Calculations on Hf3S4Se2 in P3m1 with r2SCAN+D3(BJ) yield a lowest q = 0 optical phonon frequency ν_opt (minus sign if imaginary) of 18.46 cm-1.